Calculated properties

| crystal | case | method | remark | net Bader charge of the germanium atom under attack [e] | Bader charge of the leaving sulfur [e] |
|---|---|---|---|---|---|
| a-GeS2 | reaction Ge-S + NH3 → Ge-NH2 + H-S of one molecule with one Ge-S bond, one typical scissile bond of 2.21 Å in the bare host, first coordination shell of the Ge to be attacked: 4 S, of the leaving S: 2 Ge subtending 99° | r2SCAN+rVV10 | a learned potential made the glass | 1.40 | -0.69 |